First-principles data

Ga2Al3O8 (space group C2/m, monoclinic) by r²SCAN -> states at the Fermi level per eV per atom of its element (Ga 4s) 0.001, states at the Fermi level per eV per atom of its element (Ga 4p) 0.009, states at the Fermi level per eV per atom of its element (Al 3p) 0.003, states at the Fermi level per eV per atom of its element (O 2p) 0.39
La5Mg4Cu (space group P4/mmm, tetragonal) by r²SCAN -> states at the Fermi level per eV per atom of its element (La 5d) 1.37, states at the Fermi level per eV per atom of its element (La 4f) 0.12, states at the Fermi level per eV per atom of its element (Cu 3d) 0.20
Ba2BiHfO6 (space group I4/m) by r²SCAN -> states at the Fermi level per eV per atom of its element (Ba 5d) 0.004, states at the Fermi level per eV per atom of its element (Bi 6s) 0.63, states at the Fermi level per eV per atom of its element (Bi 6p) 0.012, states at the Fermi level per eV per atom of its element (Hf 5d) 0.12, states at the Fermi level per eV per atom of its element (O 2p) 0.26
Y4IrSi3 (space group Pmm2, orthorhombic) by r²SCAN -> states at the Fermi level per eV per atom of its element (Y 4d) 0.72, states at the Fermi level per eV per atom of its element (Ir 5d) 0.50, states at the Fermi level per eV per atom of its element (Si 3p) 0.26